Calculated properties

bimolecular gas-phase abstraction step SiCl3 + TiI4 → SiCl3I + TiI3 | ωB97X-D3(BJ) | q_Ti (Hirshfeld, product 1): 0.28 e | r_Si–I (new bond in product 2): 2.39 angstrom | MBO of the newly formed Si–I bond in product 2: 1.24 | Hirshfeld atomic charge of Si in the second reaction product: 0.29 e
bimolecular gas-phase abstraction step CH3 + TiI4 → CH3I + TiI3 | ωB97X-D3(BJ) | q_Ti (Hirshfeld, product 1): 0.28 e | r_C–I (new bond in product 2): 2.12 angstrom | MBO of the newly formed C–I bond in product 2: 1.05 | Hirshfeld atomic charge of C in the second reaction product: -0.12 e